| formula | symmetry | system | method | remark | result |
|---|---|---|---|---|---|
| Zn2CaPCl3 | Pm, #6 | lattice parameters set to CaZn2PBr3 values | GGA-PBEsol | - | lowest optical phonon at the zone centre (negative if imaginary) 36.37 cm⁻¹ |
| AlZn4Sc | F-43m, #216 | - | r²SCAN | - | volume 16 Å³/atom |
| TlSbF4 | C2, #5 | (001) in-plane biaxial strain of +2%, no out-of-plane cell relaxation | r²SCAN | without LO-TO splitting | highest zone-center phonon 521 cm-1 |
| pseudocubic Si3P4 | P-43m, #215 | - | r²SCAN | - | electron effective mass 0.38 m_e |
| LaCuTe | P-6m2 | - | HSE12 | - | lowest optical phonon at the zone centre (negative if imaginary) -62.85 cm⁻¹ |
| LuScO2S | P4mm | - | WC | - | calculated band gap 3.0 eV |
| Pb2SeS | C2/m, #12 | - | GAM | - | formation energy -0.4 eV/atom |
| Ca2SrBaN8 | P2, #3 | - | r²SCAN | - | density of states within about 0.4 eV of the Fermi level 0.461 states/eV per atom; highest zone-centre vibration of the computed cell 1605 cm⁻¹; energy of mixing from SrCaN4 and BaCaN4 in the C2 structure 7.476 meV/atom |